First-principles data

According to r2SCAN+rVV10//rev-vdW-DF2, the reaction Mo((CH3)3CN)2* → Mo(CH3C(CH2)(CH3)N)((CH3)3CN)* + H* on Mo/N-terminated β-Mo2N(001) (remark: this method puts whole depositions too far uphill; the program warned about an electronic state) has an energy change of the surface reaction, each species adsorbed on its own of 0.04 eV.